Calculated properties

- orthorhombic La₃BiO₇ (space group Cmcm), temperature: 900, bands: hse06, carriers: electrons, doping: 19: r2SCAN's bands fitted to HSE06's (with spin-orbit coupling) band-gap energy of the bands employed, from HSE06 with spin-orbit coupling (SOC) 2.85 eV
- monoclinic MgCdSb₄ (space group C2): r2SCAN+rVV10 a-axis lattice thermal conductivity at 300 K (r2SCAN, phonon BTE) 1.43 W/m-K, phonon thermal conductivity along b at 300 K from r²SCAN Boltzmann transport calculations 1.36 W/m-K, c-axis lattice thermal conductivity at 300 K from the Boltzmann transport equation with r2SCAN 1.97 W/m-K, Λ at κ_cum/κL = 0.5 (r2SCAN phonon BTE, 300 K) 63.3 nm, isotopically pure average lattice thermal conductivity at 300 K (r2SCAN, BTE) 1.54 W/m-K, fractional four-phonon contribution to the inverse lifetime of heat-carrying phonons at 300 K from Boltzmann transport theory at the r2SCAN level 13.5 %
- cubic Ba₆CeO₈ (space group Fm3̄m): a learned potential, quasi-harmonic to first order, on a structure that the potential relaxed and DFT didn't αc (300 K, MLIP) 10.8 ×10⁻⁶ K⁻¹
- calcite-type gallium borate (space group R3̄c), temperature: 300: DFT (r2SCAN) c-axis lattice thermal conductivity at 300 K from the Boltzmann transport equation with r2SCAN 17.50 W/m-K
- orthorhombic Li₂CdZnIn₂As₂P₂ (space group Fmm2): DFT (r2SCAN) enthalpy of formation -0.46 eV per atom
- Zn4Te3S (space group Pmc21): r2SCANh average volume per atom 26.1 Å³/atom
- rhombohedral Na₆LaBi₃ (space group R3̄m), temperature: 300: Boltzmann equation in r2SCAN lattice thermal conductivity (κxx + κyy + κzz)/3 at 300 K (r2SCAN, BTE) 0.64 W/m-K, minimum over directions of the lattice thermal conductivity κl at 300 K from r2SCAN Boltzmann transport 0.55 W/m-K, anisotropy factor κ_lat(max)/κ_lat(min) at T = 300 K from the BTE with the r2SCAN meta-GGA 1.25, r2SCAN BTE mode-averaged phonon linewidth normalized by frequency at 300 K 6.90 %, relative coherence contribution to the lattice thermal conductivity at 300 K (BTE, r2SCAN) 32.00 %
- CaGa2P2 (space group R-3m): hybrid DFT (HSE06) n-type Fermi surface complexity factor Nv*K* from HSE06 9.7, HSE06 conduction-band effective mass in the light-mass direction 0.25 m_0, HSE06 electron effective mass along the heaviest direction 1.27 m_0, minimum vertical separation between the two lowest conduction bands near the CBM (HSE06) 0.64 eV, assured Nv*K* for electrons (HSE06) 9.7, assured electron density-of-states effective mass (HSE06) 1.54 m_0
- Re6OsIr (space group P-6m2), element: Ir: DFT (r2SCAN) mean screening shift of the Ir 4f7/2 core level 0.20 eV
- monoclinic K₂Mg₄Bi₂TeSe (1 0 2) (space group P2₁): r2SCAN+rVV10 VBM depth below vacuum 4.02 eV
- hexagonal YTh₂N (space group P6₃/mmc): DFT (r2SCAN) highest zone-centre vibrational wavenumber excluding the longitudinal-optical (LO) shift 306 cm^-1, min. optical phonon freq. 23 cm^-1, vibrational frequency of yttrium moving in phase with its own copies 72 cm^-1
- rhombohedral Nb₃B₂C₂ (space group R3̄m), spin-orbit: if heavy: linear response in r2SCAN total EPC strength 0.59
- LaBiFe2O6 (space group R3): HSE06, on the structure from r2SCAN+U, of the electrons alone, at long wavelengths Δn 0.114, n 2.428
- cubic MgVO₂ (space group Fd3̄m): r2SCAN+U average volume per atom 9.7 Å³/atom
- rhombohedral rubidium lead fluoride (RbPbF₃) (space group R3c), (123̄2) face: r2SCAN+rVV10 surface energy σ 0.30 J m⁻²
- rhombohedral Bi₂CoMnO₆ (space group R3): r2SCAN+U highest magnetic moment on any atom 2.77 μB, magnetisation μ0M 0.58 T, energy of the lowest non-ferromagnetic order relative to the ferromagnetic state 18 meV per magnetic atom